Simulation summary

sodium silver chloride (NaAgCl6) (space group P-1), neutral Li interstitial defect, calculated in a cell of 32 atoms by DD-RSH-CAM (remark: doubtful) → computed largest eigenvalue gap in the neighborhood of the Fermi level 1.044 eV